DFT results

| formula | case | theory | remark | shortest Ga–O bond length [Å] | max. Ga-O bond distance [Å] | bond length between surface Ga and adsorbate I [Å] |
|---|---|---|---|---|---|---|
| bare amorphous InGaZnO4 | surface Ga atom (bonded to 4 O, and to I of the adsorbate; 1.8 Å below the adsorbate-free surface's top heavy atom) beside intact adsorbed SiH2I2, coverage 0.86 per nm² | r2SCAN+rVV10 | one small patch, and a learned potential made the glass; at best metastable, as a reacted form is lower | 1.83 | 2.07 | 2.87 |